Simulation summary

formula; symmetry; system; lab value; theory; calculated band-gap energy [eV]
tetragonal LaLuAl2O6; I-42m, no. 121; -; -; DFT-PBEsol; 3.82
B1 LaTe; -; -1.5% (110) biaxial strain; unstrained LaTe (NaCl type, Fm-3m): band gap 0 eV (a metal, no gap); DFT-PBE; 0.00
L12 TiAl3; -; -; TiAl3 (phase not stated): band gap 0 eV (metallic, no gap); LAK; 0.00
rhombohedral Li2TaNbO6; R3, no. 146; under uniaxial strain of +2% in the [0001] direction; -; DFT-PBEsol; 3.44